Calculated properties

r²SCAN gives PdMgLi2O3 (space group Pmmn, #59) a volume of 10.2 Å³ per atom.
r2SCAN+U gives MoAlScO6 (space group P312, #149) a volume of 10.7 Å³ per atom.
r2SCAN+rVV10 predicts that LiBeF3 (space group Cc) has a static dielectric constant of 4.0.
HSE gives Na2As2SeS3 (space group P1, #1) a calculated least direct gap of 2.24 eV.
GGA-PBEsol gives PdRh2Hf (space group P4/mmm, #123) a magnetic moment of 0.00 μB per atom.
r²SCAN predicts that Cs2HI3Cl2 (space group C2/m) has a formation energy of -1.17 eV per atom.
r2SCAN+rVV10 gives double perovskite CeNaCs2Cl6 (remark: the magnetic order is undecided) a largest atomic moment of 0.99 μB, a magnetisation of 0.04 T and a lead of parallel spins over the best other order of 0.0 meV per magnetic atom.
HSE gives Rb2GeCl2F4 (space group I4/mmm, #139) a calculated band gap of 6.27 eV.
PET-OMAD, Reuss's bound at 300 K (on a structure that the potential relaxed and DFT didn't) gives AlMoSi (space group P3_212, #153) a Reuss bulk modulus at 300 K by a learned potential of 168 GPa.
r²SCAN predicts that Zn3SrO4 (space group I-42m, #121) has an electron effective mass of 0.28 electron masses.
PBEsol, quasi-harmonic to first order gives Al2PtHf6 (space group P-62m, #189) a mean linear thermal expansion from 300 to 1000 K by PBEsol of 9.9 10⁻⁶/K, a mean linear thermal expansion at 300 K by PBEsol of 9.6 10⁻⁶/K, a mean Grüneisen parameter at 300 K by PBEsol of 1.79 and a thermal pressure coefficient at 300 K by PBEsol of 3.67 MPa/K.
HSE gives scandium oxide (space group R-3c, #167) a calculated least direct gap of 6.21 eV. Experiment gives Sc2O3 (cubic, Ia-3) a band gap of 6.0 eV.